DFT results

We ran r²SCAN on an O atom (bonded to 1 In and 2 Ga; 2.91 Å from the defect) at an O vacancy holding one H (charge -1; as H on metal; the missing O was bonded to 1 In, 2 Ga and 1 Zn; nearest metals Zn at 2.1 Å, In at 2.2 Å, Ga at 2.2 Å, Ga at 2.8 Å and Zn at 3.1 Å) in amorphous phase of In-Ga-Zn-O with 1:4:1 cation stoichiometry (remark: not checked against measurements; a learned potential made the glass; it may ionize in a larger cell; metals trap two of the electrons, and in HSE06 such forms are almost never as stable as charge +1; without the cell's charged background, about 0.2 eV higher per unit of positive charge; with the core hole its sign may differ) and found that its initial-state O 1s core-level shift (CLS) from the mean O binding energy in the defect-free film is 0.17 eV and its initial-state O 1s core-level binding energy shift relative to the same atom in the defect-free structure is 0.25 eV.
When an O atom (neighbours In at 2.04 Å (which has 5 O), In at 2.10 Å (5 O), In at 2.20 Å (5 O); 2.56 Å from the defect) at an O vacancy holding one H (charge +1; as H on metal; the missing O was bonded to 3 In and 1 Zn; nearest metals In at 2.3 Å, In at 2.4 Å, In at 2.4 Å, Zn at 2.7 Å and In at 2.9 Å) in amorphous In-Zn mixed oxide with a molar In-to-Zn ratio of 2:1 is calculated with r²SCAN (remark: not checked against measurements; a learned potential made the glass; the structure isn't a minimum in HSE06; includes a lasting rearrangement of the glass; without the cell's charged background, about 0.2 eV higher per unit of positive charge; with the core hole its sign may differ), the initial-state O 1s core-level shift (CLS) from the mean O binding energy in the defect-free film is -0.31 eV and the initial-state O 1s core-level binding energy shift relative to the same atom in the defect-free structure is -0.84 eV.